Hf5NiSn3 in P63/mcm | GGA-PBEsol | shear modulus: 66 GPa | Young's modulus: 170 GPa
HfZr(20-23) surface in P-6m2 | r²SCAN | surface energy: 1.95 J/m²